| formula | space group | case | theory | cell volume per atom [Å³/atom] |
|---|---|---|---|---|
| CoAg₂Al₅ | P3̄m1 | uniaxial strain ε = -0.8% along [0001] | PET-OMat-S (machine-learned potential) | 16 |